Computed values

When PbInI3 (R-3, #148) is calculated with HSE06+D3, the energy of formation is -0.53 eV/atom.

When Y2AgSi3 (P6/mmm, #191) is calculated with r2SCAN, the energy of formation is -0.66 eV/atom.